formula	system	functional	remark	result
reaction NiCp(NO)* → Ni(Cp)* + NO* on Al/Ni-terminated NiAl(110) precovered with 10.7 H per nm²	surface cell area 0.94 nm²	optB88-vdW//rev-vdW-DF2	the same calculation in rev-vdW-DF2 missed its lab check on clean surfaces' barriers; the barrier may be too high, as the path starts above the reactants' lowest state; the layer rearranges into a higher form than its reference, and a lower one may exist	apparent activation barrier, referenced to the gas-phase reactant -1.08 eV; transition-state destabilization relative to the clean surface, both energies referenced to the gas (positive = less stable) 0.54 eV
Zn(C2H5)(acac) adsorbate on Pt(111)	acac: acetylacetonate	RPBE//rev-vdW-DF2	the same calculation in rev-vdW-DF2 missed its lab check; a bond is so stretched that an adsorbate may be little more than its pieces; a pose with a barely broken bond is lower; some starts fell apart, so it may be short-lived	ΔE_ads (negative for stable adsorption) 0.00 eV; ΔE_form (ref. Zn(s), CH4(g), H2O(g), H2(g)) 7.79 eV
hydroxylated w-ZnO(0001) with a bridging OH coverage of 5.6 nm⁻²	Cl atom (bonded to B, and to Zn of the surface; one of 2 alike) of intact adsorbed BCl3, adsorption density 0.92 nm⁻²	r²SCAN+rVV10	the slab has an unscreened polarization field; at best metastable, as a reacted form is lower; a bond of the surface opens	bond length d(Cl-B) 2.05 Å; Cl–Zn bond length to the surface 2.61 Å; Δz above the uppermost heavy atom of the adsorbate-free surface 1.1 Å
adsorbate-free Au(111)	etch step HCl(g) → Cl (on 3 Au) + H (on 1 Au) (HCl breaking its H-Cl bond), 1.16 nm² surface cell	RPBE//r²SCAN+rVV10	not checked against measurements	adsorption energy E_ads prior to reaction, with negative values for exothermic adsorption 0.12 eV; E(product) − E(separated reactants) 0.82 eV